trigonal InGaAl4N6 (P3m1) by PBEsol => bulk modulus K 184 GPa
trigonal Be4Zn4S5Se3 (P3m1) by PBEsol => bulk modulus K 80 GPa